At the HSE06 ΔSCF on r²SCAN+rVV10 geometries level, a Br atom (bonded to Si, and to Hf of the surface; one of 2 alike) of intact adsorbed SiBr4 on (-111)-oriented monoclinic HfO2 after surface hydroxylation (2.3 × 10¹⁴ terminal and 2.3 × 10¹⁴ bridging OH groups/cm²) (surface concentration Γ = 0.76 nm⁻²) (remark: its lab check passed, but had no case like this; partly dissociated, with a bond stretched by over 18%; at best metastable, as a reacted form is lower) shows an EB(Br 3d5/2) (adsorbate-free surface E_vac = 0, calibrated to one experimental line) of 74.11 eV.
At the collision theory for hard spheres 5 Å across level, the gas-phase oxidative addition Ru(CH2CHCH2)2 + HCl → RuH(CH2CHCH2)2Cl (remark: not checked against measurements; no saddle was found, and the real rate may be far lower; may be far slower at low pressure) shows a log10 of an upper limit on the rate constant (cm³ molecule⁻¹ s⁻¹) at 100 °C in the high-pressure limit of -9.4, a log10 of an upper limit on the rate constant (cm³ molecule⁻¹ s⁻¹) at 200 °C in the high-pressure limit of -9.3, a log10 of an upper limit on the rate constant (cm³ molecule⁻¹ s⁻¹) at 300 °C in the high-pressure limit of -9.3 and a log10 of an upper limit on the rate constant (cm³ molecule⁻¹ s⁻¹) at 400 °C in the high-pressure limit of -9.3.
According to r2SCAN, Al-substituting W at the [001] symmetric tilt Σ5 (210) grain boundary in CsCl-type RuAl (1.19 nm² per solute atom) (remark: not checked against measurements) has a segregation energy at the most stable site, relative to a substitutional site in bulk RuAl (negative = favorable segregation) of 0.17 eV.
At the HSE06 on r²SCAN geometries level, a Ga atom (bonded to 4 O; 3.66 Å from the defect) at an O vacancy with one H 2.4 Å away (charge -1; as H on metal; the missing O was bonded to 3 In and 1 Ga; the metals nearest to the vacant site are Ga at 1.4 Å, In at 1.9 Å, In at 2.1 Å, In at 2.5 Å and Ga at 3.4 Å) in InGaZnO4 in the amorphous state (remark: such values missed their lab check; a learned potential made the glass; it may ionize in a larger cell; metals trap two of the electrons, and in HSE06 such forms are almost never as stable as charge +1) shows a nuclear quadrupole coupling constant C_Q of ⁷¹Ga of 23.4 MHz.